DFT (r2SCAN) gives a tin dopant on a silicon site (Sn_Si) in α-quartz SiO2 a transition level above valence band (0/-1) of 5.22 eV.
r2SCAN with HSE06 band edges gives W on Si's site in 3C-SiC in F-43m a transition level above valence band (+1/0) of 1.88 eV and a transition level below conduction band (+1/0) of 0.35 eV. In experiments on SiC (4H, P63mc), the defect level below the conduction band is 1.45 eV (for W, deep donor (+/0), approximate optical photoionization threshold, photo-induced absorption threshold).
r2SCAN with HSE06 band edges gives a dysprosium interstitial (Dy_i) in Dy2O3 in P-3m1 (remark: 4f levels left out) a transition level above valence band (+3/+2) of 4.16 eV, a transition level below conduction band (+3/+2) of 1.59 eV, a transition level above valence band (+2/+1) of 4.48 eV, a transition level below conduction band (+2/+1) of 1.26 eV, a transition level above valence band (+1/0) of 4.99 eV and a transition level below conduction band (+1/0) of 0.76 eV.
hybrid DFT (HSE06) gives a hydrogen interstitial (H_i) in Sr2B5O9(OH)·H2O in P1 a transition level above valence band (+1/-1) of 4.09 eV and a transition level below conduction band (+1/-1) of 2.86 eV.